Task: estimate the PBEsol on HSE06 geometries result for a complex of a F dopant on an O site and a Sr dopant on a Hf site in hafnium oxide (space group Pca2_1) (charge 0, spin 1/2, on the O site with 3 Hf at a mean 2.10 Å, about C1 symmetry, nucleus: Sr with 7 O at 2.31 to 3.04 Å and 1 F at 2.44 Å, part of the defect, 2.33 Å from the atom with the most spin) (remark: this charge is never the stable one; the electron may be partly the host's own; the isotropic part lacks core polarization).
Answer: strontium-87 Fermi-contact hyperfine coupling -12.8 MHz and b(⁸⁷Sr) (hyperfine convention A∥ = a + 2b) -7.03 MHz